{"formula": "InGaZnO4 (amorphous, low density, 4.75 g/cm³)", "case": "O atom (bonded to 2 In and 1 Ga; to 2 In, 1 Ga and 1 Zn without the defect; 3.26 Å from the defect) at interstitial H (charge -1; as a hydroxyl; nearest metals Zn at 2.3 Å, Ga at 2.3 Å, In at 2.6 Å, In at 2.8 Å and In at 2.8 Å)", "xc": "LAK on r2SCAN geometries", "remark": "such values missed their lab check; a learned potential made the glass; it may ionize in a larger cell; metals trap two of the electrons, and in HSE06 such forms are almost never as stable as charge +1; includes a lasting rearrangement of the glass; the sign means little, as η is near 1", "quadrupole coupling C_Q of ¹⁷O [MHz]": -4.36}